[ωB97M-V//ωB97X-D3(BJ)] gas-phase dissociation tBuNHNH2 → (CH3)3CNNH2 + H, parent molecule: tert-butylhydrazine (remark: not checked against measurements): BDE(0 K) = 3.37 eV
[CCSD(T)//ωB97X-D3(BJ)] gas-phase dissociation BH2(OEt) → BH2 + OEt (remark: not checked against measurements; a structure keeps a stray imaginary mode): BDE(0 K) = 6.03 eV
[B2GP-PLYP-D3(BJ)//ωB97X-D3(BJ)] gas-phase dissociation HfCl2(OEt) → HfCl2 + OEt (remark: not checked against measurements; spin-contaminated; a structure keeps a stray imaginary mode): BDE(0 K) = 5.38 eV
[B2GP-PLYP-D3(BJ)//ωB97X-D3(BJ)] the gas-phase dissociation MoCl2I → MoCl2 + I (remark: not checked against measurements): BDE(0 K) = 2.78 eV
[CCSD(T)//ωB97X-D3(BJ)] reaction SnHI(g) → SnH(g) + I(g) (remark: not checked against measurements): BDE(0 K) = 2.62 eV
[B2GP-PLYP-D3(BJ)//ωB97X-D3(BJ)] reaction IrCl4(g) → IrCl3(g) + Cl(g) (remark: not checked against measurements): BDE(0 K) = 2.26 eV
[B2GP-PLYP-D3(BJ)//ωB97X-D3(BJ)] gas-phase dissociation SeMeBr → SeBr + CH3 (remark: not checked against measurements): BDE(0 K) = 2.49 eV
[CCSD(T)//ωB97X-D3(BJ)] gas-phase dissociation ZnMe(nPr) → Zn(nPr) + CH3 (remark: not checked against measurements): BDE(0 K) = 3.15 eV
[r2SCAN-D4//ωB97X-D3(BJ)] the gas-phase dissociation HfH3(SH) → HfH3 + SH (remark: not checked against measurements): BDE(0 K) = 4.29 eV
[PBE0-D3(BJ)//ωB97X-D3(BJ)] gas-phase dissociation ZnMe2 → ZnMe + CH3 (remark: not checked against measurements): BDE(0 K) = 3.05 eV
[B2GP-PLYP-D3(BJ)//ωB97X-D3(BJ)] reaction WOS2(g) → WOS(g) + S(g) (remark: not checked against measurements; a ground state's spin is unsure): BDE(0 K) = 4.93 eV
[ωB97M-V//ωB97X-D3(BJ)] gas-phase dissociation SnMe3(SiCl3) → SnMe2(SiCl3) + CH3 (remark: not checked against measurements): BDE(0 K) = 2.93 eV
[ωB97M-V//ωB97X-D3(BJ)] gas-phase dissociation W(tBu)Cl5 → WCl5 + tBu (remark: not checked against measurements): BDE(0 K) = 0.46 eV
[B2GP-PLYP-D3(BJ)//ωB97X-D3(BJ)] gas-phase dissociation SnMe2(OH)2 → SnMe(OH)2 + CH3 (remark: not checked against measurements): BDE(0 K) = 2.84 eV
[PBE0-D3(BJ)//ωB97X-D3(BJ)] gas-phase dissociation MoCl3(NMe2) → MoCl2(NMe2) + Cl (remark: not checked against measurements): BDE(0 K) = 3.43 eV
[ωB97M-V//ωB97X-D3(BJ)] reaction SiClBrI(g) → SiClBr(g) + I(g) (remark: not checked against measurements): BDE(0 K) = 1.21 eV
[B2GP-PLYP-D3(BJ)//ωB97X-D3(BJ)] reaction SnFCl3(g) → SnCl3(g) + F(g) (remark: not checked against measurements): BDE(0 K) = 4.54 eV
[ωB97M-V//ωB97X-D3(BJ)] gas-phase dissociation SiH(vinyl) → Si(vinyl) + H (remark: not checked against measurements): BDE(0 K) = 3.24 eV
[B2GP-PLYP-D3(BJ)//ωB97X-D3(BJ)] the gas-phase dissociation C2H5Br → C2H5 + Br, parent molecule: bromoethane (remark: not checked against measurements): BDE(0 K) = 2.88 eV
[CCSD(T)//ωB97X-D3(BJ)] gas-phase dissociation PH2(tBu) → PH2 + tBu (remark: not checked against measurements): BDE(0 K) = 2.81 eV
[r2SCAN-D4//ωB97X-D3(BJ)] gas-phase dissociation GeMe3(CH2Ph) → GeMe2(CH2Ph) + CH3 (remark: not checked against measurements): BDE(0 K) = 3.13 eV
[r2SCAN-D4//ωB97X-D3(BJ)] gas-phase dissociation Co(C2Me2)(CO)(NO) → Co(C2Me2)(NO) + CO, C2Me2: 2-butyne (remark: not checked against measurements): BDE(0 K) = 2.06 eV
[ωB97M-V//ωB97X-D3(BJ)] gas-phase dissociation Si(OH)2(OMe) → Si(OH)2 + OCH3 (remark: not checked against measurements): BDE(0 K) = 2.62 eV
[CCSD(T)//ωB97X-D3(BJ)] the gas-phase dissociation SiClBr → SiCl + Br (remark: not checked against measurements): BDE(0 K) = 3.68 eV
[ωB97M-V//ωB97X-D3(BJ)] the gas-phase dissociation CuH(acac) → CuH + acac, acac: acetylacetonato (remark: not checked against measurements): BDE(0 K) = 2.52 eV
[B2GP-PLYP-D3(BJ)//ωB97X-D3(BJ)] gas-phase dissociation InMe2Cl → InMeCl + CH3 (remark: not checked against measurements): BDE(0 K) = 2.59 eV
[ωB97M-V//ωB97X-D3(BJ)] La + SH dissociation channel of the isolated La(SH) molecule (remark: not checked against measurements; spin-contaminated; an atom's spin-orbit lowering may be too small): BDE(0 K) = 3.80 eV
[B2GP-PLYP-D3(BJ)//ωB97X-D3(BJ)] gas-phase dissociation Ni(vtms)(CO)2 → Ni(CO)2 + SiMe3(vinyl), vtms: vinyltrimethylsilane (remark: not checked against measurements): BDE(0 K) = 1.75 eV
[CCSD(T)//ωB97X-D3(BJ)] the gas-phase dissociation SbO(OH) → Sb(OH) + O (remark: not checked against measurements): BDE(0 K) = 4.87 eV
[ωB97M-V//ωB97X-D3(BJ)] the gas-phase dissociation Te(SiH3)2 → Te(SiH3) + SiH3 (remark: not checked against measurements): BDE(0 K) = 2.68 eV
[B2GP-PLYP-D3(BJ)//ωB97X-D3(BJ)] gas-phase dissociation c-C4H2F6 → C4HF6 (SMILES FC1(F)[CH]C(F)(F)C1(F)F) + H, parent molecule: 1,1,2,2,3,3-hexafluorocyclobutane (remark: not checked against measurements): BDE(0 K) = 4.35 eV
[ωB97M-V//ωB97X-D3(BJ)] Mg + SH dissociation channel of the isolated Mg(SH) molecule (remark: not checked against measurements): BDE(0 K) = 1.83 eV